First-principles data

| Compound | Space group | Functional | Remark | Result |
|---|---|---|---|---|
| Ge₇Mn₂Y₃ | Cmmm | optB88-vdW | doubtful: it includes the strain energy of another functional's geometry | formation energy -0.52 eV/atom |
| O₂PdRb₂ | Immm | GW (G0W0 from r2SCAN) | - | computed direct gap Eg,dir 3.473 eV |